amorphous SiO2 with 4.1 OH per nm², reaction O-H* + SiH(NMe2)3 → O-Si(NMe2)3* + H2 (first ligand exchange), 1.45 nm² cell | HSE06-D3(BJ)//r²SCAN+rVV10 with a ωB97M-V cluster correction (remark: r2SCAN+rVV10 missed its lab check on barriers; includes a rearrangement after desorption; one patch of a glass that a learned potential made) | overall barrier (largest rise from any state to a later one, desorption included): 1.86 eV
a-InGaZnO4 (low density, 5.53 g/cc), Ga atom (bonded to 4 O; 3.44 Å from the defect) at interstitial H (charge -1; as a hydroxyl; nearest metals In at 2.5 Å, In at 2.7 Å, Ga at 2.9 Å, In at 3.0 Å and Ga at 3.0 Å) | r2SCAN (remark: not checked against measurements; a learned potential made the glass; it may ionize in a larger cell; metals trap two of the electrons, and in HSE06 such forms are almost never as stable as charge +1; without the cell's charged background, about 0.2 eV higher per unit of positive charge; with the core hole its sign may differ) | initial-state Ga 1s binding-energy shift (relative to its element's mean in the defect-free film): 0.01 eV | initial-state Ga 1s binding-energy shift (relative to the same atom without the defect): -0.23 eV